Crystal & Space group & Method & Remark & Alloy formation enthalpy from the Pm parent compounds Zn$_{3}$Al$_{2}$Si$_{3}$N$_{8}$ and Mg$_{3}$Al$_{2}$Si$_{3}$N$_{8}$ [meV/atom] \\
\hline
Al$_{2}$ZnMg$_{2}$Si$_{3}$N$_{8}$ & Pm, No. 6 & PBE+D3 & doubtful: it includes the strain energy of another functional's geometry & -1.566 \\